First-principles data

Cu self-diffusion along the coincidence interface of Cu(111) with two sheets of graphene (matched at 12:13 surface cells, rotated by 16.1°, graphene strained by -1.5% and -1.5%) was studied in rev-vdW-DF2 (remark: the same calculation in r2SCAN missed its lab check; an idealized interface), where its total activation energy for diffusion along [1̄01] equals 0.93 eV, its total activation energy for diffusion along [12̄1] equals 0.93 eV and its change in diffusion activation energy from bulk to boundary (direction of lowest activation energy) equals -0.91 eV. Within RPBE//rev-vdW-DF2, the dissociation of adsorbed Al(N(CH₃)₂) into Al* and N(CH₃)₂* on Mo(110) (remark: this method puts whole depositions too far uphill) is found to have a reaction energy with each species adsorbed separately of -0.04 eV. Within rev-vdW-DF2 on r2SCAN+rVV10 geometries, one H2O molecule in hydrogenated amorphous silicon carbonitride (SiCN:H) with 39% H (modelled as Si36N22C28H54) (at one cell's lowest site, centred 1.84 Å from the nearest atom of the undisturbed glass, closest contact O to H 1.83 Å) (remark: not checked against measurements; the glass is a bond-switching model; for the intact gas, which may also react with the glass) is found to have a gas insertion energy E_ins (w.r.t. the free gas, negative for binding) of -0.59 eV. The reaction O-H* + Si3H8 → O-SiH2(SiH3)* + SiH4 on a-SiO₂ with a surface OH coverage of 4.1 per nm² (1.45 nm² cell) was studied in HSE06-D3(BJ)//r2SCAN+rVV10 (remark: r2SCAN+rVV10 missed its lab check on barriers; one patch of a glass that a learned potential made; the slab has a lower form), where its energy barrier with respect to the adsorbed state equals 1.92 eV and its apparent activation energy relative to the separated reactants equals 1.07 eV. an isolated neutral C–Pb atom pair (lowest electronic state found, positive if the Pb end is positive) was studied in scalar-relativistic r2SCAN, where its μ at 0.5 Å separation equals -2.30 D, its μ at 0.6 Å separation equals -1.43 D, its μ at 0.7 Å separation equals -1.02 D, its μ at 0.8 Å separation equals -0.51 D, its μ at 0.9 Å separation equals 0.15 D and its μ at 1 Å separation equals 0.85 D. An O atom (bonded to 1 Ga and 2 Zn; 3.66 Å from the defect) at interstitial H (charge -1; as a hydroxyl; nearest metals Zn at 2.3 Å, Zn at 2.4 Å, Ga at 2.6 Å, Ga at 2.6 Å and Ga at 2.9 Å) in Ga-Zn-O in the amorphous phase (Ga:Zn at. ratio 1:2) was studied in r²SCAN (remark: such values missed their lab check; a learned potential made the glass; metals trap two of the electrons, and in HSE06 such forms are almost never as stable as charge +1), where its ¹⁷O QCC (C_Q) equals 4.81 MHz and its electric field gradient asymmetry parameter equals 0.17. Within HSE06, substitutional Ge on the Si site (GeSi) in beta-silicon nitride (neutral) is found to have an on-site force constant of Ge along the softest direction of 31.5 eV/Å², an on-site force constant of Ge along the intermediate principal axis of 34.7 eV/Å² and an on-site spring constant k_max of germanium in the direction of greatest stiffness of 38.5 eV/Å². Bis(ethylcyclopentadienyl)ruthenium adsorbed on a full inhibitor layer of bis(dimethylamino)dimethylsilane (bound by SiMe2(NMe2)2 + H* → SiC4H12N* + C2H7N; 1.7 per nm²) on a-HfO₂ with a surface OH coverage of 6.7 per nm² (1.19 nm² cell) was studied in HSE06-D3(BJ)//r2SCAN+rVV10 (remark: not checked against measurements; one patch of a glass that a learned potential made), where its molecular adsorption energy (negative if bound) equals -0.90 eV. The initial uptake of bis(cyclopentadienyl)cobalt after the inhibitor aniline (100 Pa; a full layer wherever it stays) on clean Cu(111) compared with amorphous SiO₂ with an OH density of 4.1 nm⁻² (precursor at 10 Pa) was studied in transition-state theory on rev-vdW-DF2//r2SCAN+rVV10 (no better than guessing on published processes) (remark: this method missed its lab check on sticking probabilities; first steps on ideal surfaces, not a film's selectivity; one patch of a glass that a learned potential made; the slab has a lower form; this approach missed its lab check on selectivity; uptake on Cu(111) is rough), where its base-10 logarithm of the uptake rate on Cu(111) relative to SiO₂ at 150 °C equals 6.7, its base-10 logarithm of the uptake rate on Cu(111) relative to SiO₂ at 250 °C equals 4.2 and its base-10 logarithm of the uptake rate on Cu(111) relative to SiO₂ at 350 °C equals 2.6. Within r²SCAN, an O atom (bonded to 3 In and 1 Zn; 3.29 Å from the defect) at an O vacancy (charge 0; the missing O was bonded to 3 In; nearest metals In at 1.8 Å, In at 1.8 Å, In at 3.0 Å, In at 3.2 Å and In at 3.5 Å) in amorphous multicomponent oxide with In, Ga and Zn cations in a mole ratio of 10:1:1 (remark: not checked against measurements; a learned potential made the glass; with the core hole its sign may differ) is found to have an initial-state O 1s core-level shift (CLS) from the mean O binding energy in the defect-free film of 0.41 eV and an initial-state O 1s core-level binding energy shift relative to the same atom in the defect-free structure of -0.09 eV. The reaction Si-H* + AlMe3 → Si-AlMe2* + CH4 (ligand exchange on a hydrogen-ended surface) on Si0.5Ge0.5(100)-(2×1), with one H on each dimer atom (1.22 nm² cell) was studied in RPBE//r2SCAN+rVV10 (remark: not checked against measurements; one random arrangement of the alloy), where its activation energy with respect to the adsorbed reactant equals 0.95 eV, its TS energy vs. separated reactants equals 1.19 eV, its E_b,rev referenced to the adsorbed products equals 1.42 eV and its effective energy barrier including the desorption step (largest climb from any state to any later state) equals 1.19 eV. A Zn atom (bonded to 5 O at 1.93 to 2.27 Å) in In-Zn-O in the amorphous phase (In:Zn at. ratio 1:1) (defect-free, quenched sample 3) was studied in r2SCAN with semicore states (remark: such values missed their lab check; a learned potential made the glass), where its zinc-67 quadrupolar coupling C_Q equals -9.4 MHz. Within RPBE//rev-vdW-DF2, the reaction Ni(CH2CHCH2)(Cp)* → Ni(CH2CHCH2)* + (Cp)* on Ni-terminated δ-Ni2Si(100) (axes b < a < c) (remark: this method puts whole depositions too far uphill) is found to have a reaction energy with each species adsorbed separately of -0.21 eV. An O atom (bonded to 2 In and 1 Ga; 3.00 Å from the defect) at interstitial H (charge +1; as a hydroxyl; nearest metals In at 2.7 Å, Ga at 2.7 Å, In at 2.8 Å, In at 2.8 Å and Ga at 3.2 Å) in amorphous multicomponent oxide with In, Ga and Zn cations in a mole ratio of 4:2:3 was studied in LAK on r2SCAN geometries (remark: such values missed their lab check; a learned potential made the glass), where its ¹⁷O QCC (C_Q) equals 4.34 MHz. Cu impurity in titanium nitride (Fm3̄m) (rich limits set by the pure elements or spontaneous vacancies, ignoring other compounds) was studied in r²SCAN (remark: not checked against measurements), where its Ti-rich equilibrium activation enthalpy of interstitial diffusion, with its most stable site as the zero of energy equals 5.42 eV and its N-rich equilibrium activation enthalpy of interstitial diffusion, with its most stable site as the zero of energy equals 7.43 eV. Within harmonic transition-state theory on r2SCAN+rVV10//rev-vdW-DF2, the reaction Ir(CH3C(O)CC(CH3)O)(acac)2* → Ir(acac)2* + CH3C(O)CC(CH3)O* on Ir(211) (acac: acetylacetonate) (remark: the same calculation in rev-vdW-DF2 missed its lab check on barriers; the barrier may be too low, as DFT didn't follow the whole path) is found to have a log10 of the forward rate constant in s⁻¹ at 200 °C of 10.2, a log10 of the forward rate constant in s⁻¹ at 300 °C of 10.7, a log10 of the forward rate constant in s⁻¹ at 400 °C of 11.0 and a log₁₀(k_−1/s⁻¹), reverse step, per site with θ = 1 for each reacting adsorbate, T = 300 °C of -10.4. an isolated neutral Li–V atom pair (lowest electronic state found, spin-unrestricted) was studied in scalar-relativistic r2SCAN, where its mean-square total spin ⟨S²⟩ at a distance of 2.2 Å equals 6.09. Within ωB97M-V//ωB97X-D3(BJ), the gas-phase dissociation TiCl3(OtBu)⁺ → TiCl2(OtBu)⁺ + Cl (remark: not checked against measurements; the ion is at best metastable) is found to have an energy change on dissociation at 0 K of 1.86 eV. Within a collision-limit estimate on ωB97M(2)//PBE0-D3(BJ), the gas-phase reaction AlF3(NCMe) → AlF3 + MeCN (NCMe: acetonitrile) (remark: not checked against measurements) is found to have an upper-bound log10 k(p→∞) at 200 °C, with k in s⁻¹ of 3.1, an upper-bound log10 k(p→∞) at 300 °C, with k in s⁻¹ of 5.5 and an upper-bound log10 k(p→∞) at 400 °C, with k in s⁻¹ of 7.3. Within r2SCAN+rVV10, the reaction Ge2H6(g) → Ge2H5* + H* (dissociative adsorption) at the two atoms of one dimer (bare Si and bare Si) on otherwise H-covered Si(001)-2×1 (2.36 nm² cell) (remark: not checked against measurements) is found to have an E_ads before reaction (negative = bound) of -0.49 eV and a ΔE_rxn from the separated reactants to the product of -2.67 eV. A vacancy–H defect pair (V_La–Hᵢ) in rhombohedral lanthanum aluminate (charge -2, atom: O with 2 Al at 1.87 Å and 3 La at 2.54 to 2.66 Å, 2.7 Å from the defect) was studied in HSE06 ΔSCF on r2SCAN geometries (remark: such values missed their lab check), where its binding-energy shift of the O 1s photoemission peak from its position in the defect-free material equals -0.48 eV. Within a collision-limit estimate on ωB97M-V//PBE0-D3(BJ), the gas-phase reaction [Al(NEtMe)3]2 → 2 Al(NEtMe)3 (remark: not checked against measurements) is found to have an upper-bound log10 k(p→∞) at 200 °C, with k in s⁻¹ of -1.1, an upper-bound log10 k(p→∞) at 300 °C, with k in s⁻¹ of 3.0 and an upper-bound log10 k(p→∞) at 400 °C, with k in s⁻¹ of 5.8. isolated Ca atom on substrate-free 1H-NbS₂ single layer with a through-thickness S divacancy, one S atom missing from each face at the same lateral site was studied in rev-vdW-DF2 (remark: not checked against measurements; a trap on the path costs more to leave), where its cross-layer diffusion barrier starting at the landing site equals 2.67 eV. Within transition-state theory on ωB97M-V//r2SCAN+rVV10, the reaction MoCp2H2 → MoH(C5H5)2* + H* (MoCp2H2 = bis(cyclopentadienyl)dihydridomolybdenum) on a-Al₂O₃ with a surface OH coverage of 7.2 per nm² (1.11 nm² cell, gas at 10 Pa) (remark: r2SCAN+rVV10 missed its lab check on sticking probabilities; one patch of a glass that a learned potential made; the product can fall back, so it assumes a further step that takes 1 s; the slab has a lower form; with estimated vibrations) is found to have a log10 of the net turnover frequency in s⁻¹ at 150 °C, neglecting competing reactions of -20.5, a log10 of the net turnover frequency in s⁻¹ at 250 °C, neglecting competing reactions of -19.0, a log10 of the net turnover frequency in s⁻¹ at 350 °C, neglecting competing reactions of -18.1 and a log10 of the net turnover frequency in s⁻¹ at 450 °C, neglecting competing reactions of -17.5. The reaction RuO4 → RuO3* + O* at a full inhibitor layer of 1,2,4-triazole (bound by triazole → C2H2N3* + ½ H2; 5.4 per nm²) on Cu(111) (clean surface) (1.48 nm² cell) was studied in r2SCAN+rVV10 (remark: not checked against measurements; the inhibitors move aside, over an unknown barrier; the top may be a constrained point on the way into the layer), where its apparent activation energy relative to the separated reactants equals -0.27 eV and its shift of the transition-state energy by the inhibitor, inhibited less uninhibited surface, each at its best site equals 2.54 eV. the reaction AlH2* → AlH* + H* on Al/Sc-terminated Al3Sc(111) was studied in r2SCAN+rVV10//rev-vdW-DF2 (remark: this method puts whole depositions too far uphill), where its reaction energy with each species adsorbed separately equals -0.22 eV. The reaction Ru(chd)(CO)3 → Ru(chd)(CO)3* (between the inhibitors; Ru(chd)(CO)3 = tricarbonyl(1,3-cyclohexadiene)ruthenium) at a full inhibitor layer of (dimethylamino)trimethylsilane (bound by SiMe3(NMe2) → SiC5H14N* + ½ H2; 1.9 per nm²) on Ru(0001) (clean surface) (1.57 nm² cell, gas at 10 Pa) was studied in transition-state theory on optB88-vdW//r2SCAN+rVV10 (remark: not checked against measurements; from a constrained structure, not a true saddle; the inhibitors move aside, over an unknown barrier; the top may be a constrained point on the way into the layer; with estimated vibrations), where its log10(k/s⁻¹) from the adsorbed state at 250 °C equals 11.5. monoclinic HfO₂ (P21/c) alloyed with Gd and Nb at 12.5% and 12.5% of the metal sites, respectively (stress-free, one quasi-random Hf24Gd4Nb4O64 cell) was studied in LDA (remark: not checked against measurements), where its tr(ε_∞)/3 equals 5.22. Within r²SCAN, As on Si's site at the extrinsic stacking fault on (111) in SiC (F-43m) (charge +1) (remark: not checked against measurements) is found to have a dopant segregation energy at the site closest to the fault plane, taken from the side of the polar fault with the lower dopant energy, negative values meaning segregation is favored of 0.168 eV and a dopant segregation energy at the most favorable site near the fault, taken from the side of the polar fault with the lower dopant energy, negative values meaning segregation is favored of 0.036 eV. Within LAK on r2SCAN geometries, a Zn atom (bonded to 4 O at 1.90 to 1.99 Å) in amorphous multicomponent oxide with In, Ga and Zn cations in a mole ratio of 5:1:3 (defect-free, quenched sample 1) (remark: such values missed their lab check; a learned potential made the glass) is found to have a zinc-67 quadrupolar coupling C_Q of -15.7 MHz. the gas-phase dissociative electron attachment e⁻ + AlMe(OMe) → Al(OMe) + CH3⁻ was studied in r2SCAN-D4//ωB97X-D3(BJ) (remark: not checked against measurements), where its 0 K thermochemical limit for the reaction equals 1.61 eV. the gas-phase dissociation Al(SiCl3)Cl2⁺ (rearranged) → AlCl2 + SiCl3⁺ was studied in ωB97M-V//ωB97X-D3(BJ) (remark: not checked against measurements), where its energy change on dissociation at 0 K equals 1.66 eV.